DFT results

## NaIn₂GaF₆ (space group Fm3̄m)
r²SCAN results
nearest neighbours (Ga–F): 1.90 Å
nearest neighbours (Na–F): 2.29 Å
nearest neighbours (In–F): 2.97 Å

## Mg30NiMnO32 (space group P4/mmm)
r2SCAN+U results
nearest neighbours (Mg–O): 2.05 Å
nearest neighbours (Ni–O): 2.11 Å
nearest neighbours (Mn–O): 2.16 Å

## Na₃Y₃PtO₈ (space group R3̄m)
r²SCAN results
nearest neighbours (Pt–O): 2.08 Å
nearest neighbours (Y–O): 2.24 Å
nearest neighbours (Na–O): 2.46 Å

## C₉H₁₁Br₂NO₅ (space group P1̄)
r2SCAN+rVV10 results
nearest neighbours (H–O): 0.98 Å
nearest neighbours (C–H): 1.09 Å
nearest neighbours (O–N): 1.21 Å
nearest neighbours (C–O): 1.22 Å
nearest neighbours (C–C): 1.51 Å
nearest neighbours (C–Br): 1.97 Å

## Sr₂CuPdO₅ (space group Cmc2₁)
r2SCAN+U results
nearest neighbours (Cu–O): 1.82 Å
nearest neighbours (Pd–O): 2.00 Å
nearest neighbours (Sr–O): 2.50 Å

## C2H8N6O2 (space group Pna21)
r2SCAN+rVV10 results
nearest neighbours (H–N): 1.02 Å
nearest neighbours (C–O): 1.25 Å

## CoAg3Zn4 (space group P4/mmm)
r²SCAN results
nearest neighbours (Co–Zn): 2.50 Å
nearest neighbours (Ag–Zn): 2.74 Å

## caesium hexafluorophosphate (space group R3̄m)
r²SCAN results
nearest neighbours (P–F): 1.62 Å
nearest neighbours (Cs–F): 3.21 Å

## BaYbMgAs₂ (space group Cmc2₁)
r2SCAN+rVV10 results
nearest neighbours (Mg–As): 2.61 Å
nearest neighbours (Yb–As): 2.91 Å
nearest neighbours (Ba–As): 3.33 Å

## Pu(PO4)F (space group Pnma)
r²SCAN results
nearest neighbours (P–O): 1.51 Å
nearest neighbours (Pu–O): 2.20 Å
nearest neighbours (Pu–F): 2.27 Å

## Ag6CuS4 (space group C2)
r²SCAN results
nearest neighbours (Cu–S): 2.40 Å
nearest neighbours (Ag–S): 2.51 Å

## Zr₅PdIn₄ (space group P4/mmm)
r²SCAN results
nearest neighbours (Zr–Pd): 2.90 Å
nearest neighbours (In–In): 3.14 Å
nearest neighbours (Zr–In): 3.14 Å
nearest neighbours (Zr–Zr): 3.14 Å

## Y₄Ru₂Zn (space group R3̄m)
r²SCAN results
nearest neighbours (Y–Ru): 2.91 Å
nearest neighbours (Y–Zn): 3.01 Å

## Cu₅Cr₂O₂(PO₄)₄ (space group C2/m)
r2SCAN+U results
nearest neighbours (P–O): 1.50 Å
nearest neighbours (Cu–O): 1.88 Å
nearest neighbours (Cr–O): 1.90 Å

## Cs₂AuF₆ (space group C2/m)
r²SCAN results
nearest neighbours (Au–F): 1.94 Å
nearest neighbours (Cs–F): 3.06 Å

## Ti2VCo3 (space group P4/mmm)
r²SCAN results
nearest neighbours (V–Co): 2.54 Å
nearest neighbours (Ti–Co): 2.56 Å

## Tl₃OF (space group P2₁/m)
r2SCAN+rVV10 results
nearest neighbours (Tl–O): 2.24 Å
nearest neighbours (Tl–F): 2.44 Å

## CrTiF6 (space group I4/mmm)
r2SCAN+U results
nearest neighbours (Ti–F): 1.85 Å
nearest neighbours (Cr–F): 1.99 Å

## YNb₂Ga₂ (space group I4/mmm)
r²SCAN results
nearest neighbours (Ga–Ga): 2.45 Å
nearest neighbours (Nb–Ga): 2.74 Å
nearest neighbours (Y–Ga): 3.06 Å

## LaGa₂Ge₂ (space group I4/mmm)
r²SCAN results
nearest neighbours (Ga–Ga): 2.49 Å
nearest neighbours (Ga–Ge): 2.62 Å
nearest neighbours (La–Ge): 3.33 Å

## Ag₄In₂Ga₅ (space group Immm)
r²SCAN results
nearest neighbours (Ga–Ga): 2.61 Å
nearest neighbours (Ag–Ga): 2.68 Å
nearest neighbours (Ag–In): 2.87 Å

## CaLaPd₅As₂ (space group P4/mmm)
r²SCAN results
nearest neighbours (Pd–As): 2.47 Å
nearest neighbours (Ca–Pd): 2.92 Å
nearest neighbours (Pd–Pd): 2.92 Å
nearest neighbours (La–Pd): 3.28 Å

## HfCoAs (space group F4̄3m)
r²SCAN results
nearest neighbours (Co–As): 2.50 Å
nearest neighbours (Hf–Co): 2.50 Å

## C₂₀H₁₇NO (space group P1̄)
r2SCAN+rVV10 results
nearest neighbours (C–H): 1.08 Å
nearest neighbours (C–O): 1.22 Å
nearest neighbours (C–N): 1.33 Å
nearest neighbours (C–C): 1.39 Å